Computed values

[LAK with a full core hole on r2SCAN geometries] amorphous In-Ga-Zn oxide (In:Ga:Zn = 1:1:2), O atom (neighbours Zn at 1.94 Å (which has 4 O), Ga at 1.98 Å (4 O), In at 2.24 Å (5 O), In at 2.32 Å (6 O); 2.32 Å from the defect) at an O vacancy (charge +2; the missing O was bonded to 2 Ga and 1 Zn; nearest metals Ga at 2.1 Å, Zn at 2.4 Å, Zn at 3.1 Å, Ga at 3.2 Å and Zn at 3.5 Å), 1 eV broadening, energy scale calibrated to ZnO's measured peak (remark: such values missed their lab check; a learned potential made the glass): onset of the O K-edge absorption (where the cross-section reaches 0.25 Mb) = 531.90 eV, centroid of the O K-edge absorption (over 528 to 548 eV) = 538.26 eV, peak energy of the O K-edge absorption (1st of 2 peaks) = 533.4 eV, peak energy of the O K-edge absorption (2nd of 2 peaks) = 539.2 eV
[LAK with a full core hole on r2SCAN geometries] a-In-Zn-O (cation ratio In:Zn = 1:1), random O atom, defect-free (remark: such values missed their lab check; a learned potential made the glass): onset of the O K-edge absorption (where the cross-section reaches 0.25 Mb, with 1 eV broadening, calibrated to ZnO's measured peak, mean over the 4 sites where it's bonded to 4 In) = 531.32 eV, onset of the O K-edge absorption (where the cross-section reaches 0.25 Mb, with 1 eV broadening, calibrated to ZnO's measured peak, mean over the 4 sites where it's bonded to 1 In and 3 Zn) = 531.96 eV, centroid of the O K-edge absorption (over 528 to 548 eV, with 1 eV broadening, calibrated to ZnO's measured peak, mean over 32 sites) = 538.26 eV, centroid of the O K-edge absorption (over 528 to 548 eV, with 1 eV broadening, calibrated to ZnO's measured peak, lowest of 32 sites) = 537.48 eV, centroid of the O K-edge absorption (over 528 to 548 eV, with 1 eV broadening, calibrated to ZnO's measured peak, highest of 32 sites) = 538.65 eV, scatter (1σ) of the centroid of the O K-edge absorption (over 32 sites) = 0.27 eV
[LAK with a full core hole on r2SCAN geometries] amorphous In-Ga-Zn-O (In:Ga:Zn = 1:1:4), O atom (neighbours Ga at 1.82 Å (which has 4 O), Zn at 1.92 Å (4 O), In at 2.15 Å (4 O); 2.68 Å from the defect) at an O vacancy (charge +2; the missing O was bonded to 2 Ga and 1 Zn; nearest metals Zn at 2.6 Å, Ga at 3.0 Å, Zn at 3.1 Å, Ga at 3.1 Å and In at 3.1 Å), 1 eV broadening, energy scale calibrated to ZnO's measured peak (remark: such values missed their lab check; a learned potential made the glass; includes a lasting rearrangement of the glass): onset of the O K-edge absorption (where the cross-section reaches 0.25 Mb) = 531.94 eV, centroid of the O K-edge absorption (over 528 to 548 eV) = 538.55 eV, peak energy of the O K-edge absorption (1st of 2 peaks) = 535.4 eV, peak energy of the O K-edge absorption (2nd of 2 peaks) = 546.4 eV
[LAK with a full core hole on r2SCAN geometries] amorphous InGaZnO4, O atom (neighbours Ga at 1.92 Å (which has 4 O), Zn at 1.97 Å (4 O), In at 2.13 Å (5 O), Zn at 2.25 Å (5 O); 2.48 Å from the defect) at an O vacancy (charge 0; the missing O was bonded to 3 In and 1 Ga; nearest metals Ga at 1.8 Å, In at 2.0 Å, In at 2.3 Å, In at 2.6 Å and Ga at 3.6 Å), 1 eV broadening, energy scale calibrated to ZnO's measured peak (remark: such values missed their lab check; a learned potential made the glass; it may ionize in a larger cell): onset of the O K-edge absorption (where the cross-section reaches 0.25 Mb) = 531.49 eV, centroid of the O K-edge absorption (over 528 to 548 eV) = 538.59 eV, peak energy of the O K-edge absorption (1st of 2 peaks) = 534.1 eV, peak energy of the O K-edge absorption (2nd of 2 peaks) = 540.4 eV
[LAK with a full core hole on r2SCAN geometries] amorphous In-Ga-Zn oxide (In:Ga:Zn = 4:1:1), O atom (neighbours Ga at 1.87 Å (which has 5 O), In at 2.08 Å (6 O), In at 2.14 Å (5 O); 2.56 Å from the defect) at an O vacancy (charge 0; the missing O was bonded to 3 In and 1 Zn; nearest metals In at 1.7 Å, In at 2.1 Å, Zn at 2.3 Å, In at 2.4 Å and Zn at 3.3 Å), 1 eV broadening, energy scale calibrated to ZnO's measured peak (remark: such values missed their lab check; a learned potential made the glass; it may ionize in a larger cell): onset of the O K-edge absorption (where the cross-section reaches 0.25 Mb) = 532.18 eV, centroid of the O K-edge absorption (over 528 to 548 eV) = 538.56 eV, peak energy of the O K-edge absorption (1st of 3 peaks) = 534.0 eV, peak energy of the O K-edge absorption (2nd of 3 peaks) = 535.8 eV, peak energy of the O K-edge absorption (3rd of 3 peaks) = 546.3 eV
[LAK with a full core hole on r2SCAN geometries] amorphous In-Ga-Zn-O (In:Ga:Zn = 5:1:6), O atom (neighbours Zn at 1.89 Å (which has 4 O), Zn at 1.91 Å (4 O), Zn at 2.07 Å (3 O), In at 2.21 Å (7 O); 2.88 Å from the defect) at an O vacancy (charge 0; the missing O was bonded to 1 In and 3 Zn; nearest metals In at 1.5 Å, Zn at 1.5 Å, Zn at 2.4 Å, Zn at 2.9 Å and In at 3.5 Å), 1 eV broadening, energy scale calibrated to ZnO's measured peak (remark: such values missed their lab check; a learned potential made the glass; it may ionize in a larger cell): onset of the O K-edge absorption (where the cross-section reaches 0.25 Mb) = 532.09 eV, centroid of the O K-edge absorption (over 528 to 548 eV) = 538.76 eV, peak energy of the O K-edge absorption (1st of 3 peaks) = 534.0 eV, peak energy of the O K-edge absorption (2nd of 3 peaks) = 539.1 eV, peak energy of the O K-edge absorption (3rd of 3 peaks) = 544.4 eV
[LAK with a full core hole on r2SCAN geometries] amorphous In-Ga-Zn-O (In:Ga:Zn = 3:1:1), O atom (neighbours In at 2.05 Å (which has 6 O), In at 2.07 Å (5 O), In at 2.09 Å (6 O)), defect-free, quenched sample 2, 1 eV broadening, energy scale calibrated to ZnO's measured peak (remark: such values missed their lab check; a learned potential made the glass): onset of the O K-edge absorption (where the cross-section reaches 0.25 Mb) = 531.42 eV, centroid of the O K-edge absorption (over 528 to 548 eV) = 538.62 eV, peak energy of the O K-edge absorption (1st of 4 peaks) = 533.0 eV, peak energy of the O K-edge absorption (2nd of 4 peaks) = 535.5 eV, peak energy of the O K-edge absorption (3rd of 4 peaks) = 538.0 eV, peak energy of the O K-edge absorption (4th of 4 peaks) = 547.2 eV
[LAK with a full core hole on r2SCAN geometries] amorphous In-Ga-Zn oxide (In:Ga:Zn = 4:2:3), O atom (neighbours Ga at 1.90 Å (which has 3 O), In at 2.07 Å (5 O), In at 2.33 Å (6 O), In at 2.40 Å (5 O); 2.42 Å from the defect) at an O vacancy (charge 0; the missing O was bonded to 2 In and 1 Ga; nearest metals Ga at 1.6 Å, In at 1.8 Å, In at 1.9 Å, In at 3.1 Å and Ga at 3.3 Å), 1 eV broadening, energy scale calibrated to ZnO's measured peak (remark: such values missed their lab check; a learned potential made the glass): onset of the O K-edge absorption (where the cross-section reaches 0.25 Mb) = 531.59 eV, centroid of the O K-edge absorption (over 528 to 548 eV) = 538.27 eV, peak energy of the O K-edge absorption (1st of 3 peaks) = 533.1 eV, peak energy of the O K-edge absorption (2nd of 3 peaks) = 536.5 eV, peak energy of the O K-edge absorption (3rd of 3 peaks) = 544.3 eV
[r2SCAN with half a core hole] Ga2O3 in the amorphous state, O atom (neighbours Ga at 1.87 Å (which has 4 O), Ga at 1.89 Å (4 O), Ga at 1.90 Å (5 O); 2.65 Å from the defect) at an O vacancy (charge 0; the missing O was bonded to 3 Ga; nearest metals Ga at 1.5 Å, Ga at 1.6 Å, Ga at 2.5 Å, Ga at 3.3 Å and Ga at 3.3 Å), 1 eV broadening, energy scale calibrated to ZnO's measured peak (remark: such values missed their lab check; a learned potential made the glass): onset of the O K-edge absorption (where the cross-section reaches 0.25 Mb) = 532.93 eV, centroid of the O K-edge absorption (over 528 to 548 eV) = 539.20 eV, peak energy of the O K-edge absorption (1st of 3 peaks) = 535.4 eV, peak energy of the O K-edge absorption (2nd of 3 peaks) = 539.3 eV, peak energy of the O K-edge absorption (3rd of 3 peaks) = 541.7 eV
[r2SCAN with a full core hole] amorphous In-Ga-Zn-O (In:Ga:Zn = 2:1:2), O atom (of a hydroxyl; neighbours Zn at 2.09 Å (which has 4 O), In at 2.19 Å (6 O), In at 2.20 Å (6 O); H at 0.998 Å; 1.0 Å from the defect) at interstitial H (charge +1; as a hydroxyl; nearest metals In at 2.6 Å, Zn at 2.7 Å, In at 2.7 Å, In at 2.7 Å and In at 2.8 Å), 1 eV broadening, energy scale calibrated to ZnO's measured peak (remark: such values missed their lab check; a learned potential made the glass): onset of the O K-edge absorption (where the cross-section reaches 0.25 Mb) = 533.20 eV, centroid of the O K-edge absorption (over 528 to 548 eV) = 539.47 eV, peak energy of the O K-edge absorption (1st of 2 peaks) = 535.2 eV, peak energy of the O K-edge absorption (2nd of 2 peaks) = 539.2 eV
[LAK with a full core hole on r2SCAN geometries] a-In-Zn-O (cation ratio In:Zn = 1:3), O atom (neighbours Zn at 1.99 Å (which has 4 O), Zn at 2.04 Å (5 O), Zn at 2.05 Å (5 O), In at 2.14 Å (5 O); 3.56 Å from the defect) at an O vacancy (charge 0; the missing O was bonded to 2 In and 2 Zn; nearest metals In at 1.7 Å, Zn at 2.3 Å, In at 2.5 Å, Zn at 2.6 Å and Zn at 3.1 Å), 1 eV broadening, energy scale calibrated to ZnO's measured peak (remark: such values missed their lab check; a learned potential made the glass; it may ionize in a larger cell; includes a lasting rearrangement of the glass): onset of the O K-edge absorption (where the cross-section reaches 0.25 Mb) = 531.51 eV, centroid of the O K-edge absorption (over 528 to 548 eV) = 538.38 eV, peak energy of the O K-edge absorption (1st of 2 peaks) = 536.9 eV, peak energy of the O K-edge absorption (2nd of 2 peaks) = 542.6 eV
[LAK with a full core hole on r2SCAN geometries] amorphous In-Ga-Zn oxide (In:Ga:Zn = 3:1:2), O atom (neighbours Zn at 1.95 Å (which has 4 O), In at 2.03 Å (5 O), In at 2.09 Å (5 O)), defect-free, quenched sample 4, rearranged to a lower form, 1 eV broadening, energy scale calibrated to ZnO's measured peak (remark: such values missed their lab check; a learned potential made the glass): onset of the O K-edge absorption (where the cross-section reaches 0.25 Mb) = 531.09 eV, centroid of the O K-edge absorption (over 528 to 548 eV) = 538.42 eV, peak energy of the O K-edge absorption (1st of 4 peaks) = 532.8 eV, peak energy of the O K-edge absorption (2nd of 4 peaks) = 535.8 eV, peak energy of the O K-edge absorption (3rd of 4 peaks) = 544.7 eV, peak energy of the O K-edge absorption (4th of 4 peaks) = 546.9 eV